formula & symmetry & theory & volume [Å³/atom] \\
\hline
Hf3Pt & Pm-3n, #223 & HISS & 19.6 \\